DFT results

Crystal, Symmetry, measured, Functional, Bulk modulus B [GPa]
BiNbO4, C2/c, -, r²SCAN+rVV10, 149
AgCuCdAlSe4, I-4, -, r²SCAN+rVV10, 64
MgNiMnF6, P-421m, -, r²SCAN+U, 107
antifluorite Mg2Ge, -, bulk modulus = 54.6 GPa (Voigt average from measured stiffnesses), DFT (r2SCAN), 56
CdAs2, Pna2_1, -, DFT (r2SCAN), 50
Be3SiAs2Te2, Pmma, -, r²SCAN+rVV10, 72
YTe3, I4_1/amd, -, r²SCAN+rVV10, 45
alpha-GdB3O6, -, -, DFT (r2SCAN), 133